crystal & space group & theory & remark & E$_f$ [eV per atom] \\
\hline
LaNa$_2$O$_6$I & R$\bar{3}$, rhombohedral & r2SCAN & - & -1.81 \\
TaNaOCl$_4$ & C2, monoclinic & r²SCAN+D3(BJ) & - & -2.08 \\
CdCuAgSiSe$_4$ & I$\bar{4}$, tetragonal & PET-OMat-S (machine-learned potential) & - & -0.37 \\
AuNiTa$_2$ & P4mm, tetragonal & WC & doubtful: it includes the strain energy of another functional's geometry & -0.15 \\
NiRu$_3$Si$_2$ & P$\bar{4}$m2, tetragonal & PET-OMat-S (machine-learned potential) & - & -0.20 \\
CuPt$_2$Mo$_4$Nb & P$\bar{4}$m2, tetragonal & r2SCAN & - & -0.13 \\
SrBa$_2$NSb & P4/mmm, tetragonal & PBEsol & - & -0.90 \\
NbRhSi & F-43m & r2SCAN & - & -0.74 \\